Y2SnC (space group P6_3/mmc, No. 194)
functional: PET-OMAD-S (machine-learned potential)
formation energy from the elements: -0.59 eV per atom

ordered PbSe0.375Te0.5S0.125 (space group Pm, No. 6)
functional: DFT-r2SCAN
formation energy from the elements: -0.57 eV per atom

Hf2TiS5Se (space group Cm, No. 8), 2D sheet, 1 ML
functional: PET-OMat-S+D3(BJ) (machine-learned potential)
formation energy from the elements: -1.44 eV per atom

Sc4Ag2ZnGa (space group R-3m, No. 166)
functional: DFT-PBEsol
formation energy from the elements: -0.41 eV per atom

CoCu7Al2 (space group Pm, No. 6)
functional: vdW-DF
remark: doubtful: it includes the strain energy of another functional's geometry
formation energy from the elements: 0.04 eV per atom

Ba3As2S8 (space group P-3m1, No. 164)
functional: PET-OMat-S (machine-learned potential)
formation energy from the elements: -1.07 eV per atom

ordered AlP0.25As0.25Sb0.5 (space group Cm, No. 8)
functional: MACE-MPA-0 (machine-learned potential)
formation energy from the elements: -0.32 eV per atom

V2Al3 (space group P4/m, No. 83)
functional: SevenNet-l3i5 (machine-learned potential)
formation energy from the elements: -0.22 eV per atom

HfZrMoIr (space group F-43m)
functional: r2SCAN+SOC
remark: doubtful: it includes the strain energy of another functional's geometry
formation energy from the elements: -0.60 eV per atom

ordered In0.5Ga0.5Te0.5S2.5 (space group P1, No. 1)
functional: DFT-r2SCAN
formation energy from the elements: -0.42 eV per atom

Ni3ZnO7 (space group R-3, No. 148)
functional: DFT-r2SCAN
formation energy from the elements: -1.04 eV per atom

TiSnSe4 (space group C2/m, No. 12), 2D sheet, 1 ML
functional: HSE06+D3(BJ)
remark: doubtful: it includes the strain energy of another functional's geometry
formation energy from the elements: -0.60 eV per atom